Simulation summary

harmonic transition-state theory on r2SCAN+rVV10//rev-vdW-DF2 predicts that the reaction acac* + HCOOH* → Hacac* + HCOO* on Rh(100) (Hacac: acetylacetone (enol), acac: acetylacetonate) (remark: the same calculation in rev-vdW-DF2 missed its lab check on barriers; a lower minimum lies just before the saddle) has a log10 of the site-normalized forward rate constant in s⁻¹ at unit coverages, 200 °C of 13.0, a log10 of the site-normalized forward rate constant in s⁻¹ at unit coverages, 300 °C of 13.1 and a log10 of the site-normalized forward rate constant in s⁻¹ at unit coverages, 400 °C of 13.1.
harmonic transition-state theory on RPBE//rev-vdW-DF2 gives the reaction MoCp2Cl2* → MoCp2Cl* + Cl* on Mo(110) precovered with 14.3 Zn per nm² (1.75 nm² cell) (remark: may be too fast, as any rise to the separated fragments isn't counted) a log10 of the forward rate constant in s⁻¹ at 200 °C of 12.8, a log10 of the forward rate constant in s⁻¹ at 300 °C of 12.8, a log10 of the forward rate constant in s⁻¹ at 400 °C of 12.9 and a log10 of the reaction probability per gas-surface collision at 300 °C of -4.5.
harmonic transition-state theory on r2SCAN+rVV10//rev-vdW-DF2 predicts that the reaction Ru(acac)3* + O* → Ru(CH3C(O)CHC(CH2)O)(acac)2* + OH* on Ru(10-15) precovered with 5.9 O per nm² (1.69 nm² cell, acac: acetylacetonate) (remark: the same calculation in rev-vdW-DF2 missed its lab check on clean surfaces' barriers; the layer rearranges into a higher form than its reference, and a lower one may exist; the search may have missed a lower arrangement of the layer; may be too fast, as any rise to the separated fragments isn't counted) has a log10 of the site-normalized forward rate constant in s⁻¹ at unit coverages, 200 °C of 2.4, a log10 of the site-normalized forward rate constant in s⁻¹ at unit coverages, 300 °C of 4.2 and a log10 of the site-normalized forward rate constant in s⁻¹ at unit coverages, 400 °C of 5.4.